- Sr2NiAgSi6 [Amm2, #38]: MACE-MPA-0 (machine-learned potential) energy of formation -0.3 eV/atom
- TiNbTa4C6 [C2/m, #12]: TM energy of formation -0.8 eV/atom
- LiCuP2 [C2/m, #12]: PBEsol energy of formation -0.2 eV/atom
- K4BeAs2 [R-3m]: r2SCAN energy of formation -0.6 eV/atom